According to PBEsol ΔSCF on r²SCAN+rVV10 geometries, a C atom (in C2H6ClSi; bonded to 3 H and Si; one of 2 alike) of reacted SiMe2Cl2 (split into C2H6ClSi (on Ir and O) and Cl (on Ir)) on Ir(111) with one fcc-bound O atom per four top-layer Ir atoms (2×2 periodicity) (coverage 0.98 per nm²) (remark: its lab check passed, but had no case like this; other products may be lower) has an E_B(C 1s) (E_F = 0, calibrated to one experimental line) of 283.66 eV.